First-principles data

CoMg14NiO16 in Pmmm, No. 47 by r²SCAN+U → K0 171 GPa
C14 Laves phase Re2Tb by r2SCAN → K0 214 GPa
AuBaSrZn in Amm2, No. 38 by r2SCAN → K0 29 GPa
Al2Sn2Sr3 in Immm, No. 71 by r2SCAN → K0 39 GPa
ScRhGaAl4 in P4/mmm by r2SCAN → K0 109 GPa
As2O6Pd in P-31m, No. 162 by r2SCAN → K0 167 GPa
AsOPtSr4 in I4mm, No. 107 by r²SCAN+rVV10 → K0 53 GPa
Sr2MgPt in R3m by r²SCAN+rVV10 → K0 25 GPa
macedonite (O3PbTi) by r2SCAN → K0 73 GPa; vs experimental value: bulk modulus = 85.7 GPa (tetragonal perovskite, X-ray diffraction)
Ca2Pt2Zn3 in C2/m, No. 12 by r2SCAN → K0 68 GPa
CuInSTe in Cc, No. 9 by r²SCAN+rVV10 → K0 63 GPa
BaIrGe2 in Cmcm by r2SCAN → K0 77 GPa
L21 Cu2InMn by r2SCAN → K0 111 GPa
Au2Mg3Sc in Pmc2_1, No. 26 by r2SCAN → K0 72 GPa
MgZnGa5 in P4/mmm by r2SCAN → K0 60 GPa
Ag3AsO4 in C2/c, No. 15 by r2SCAN → K0 74 GPa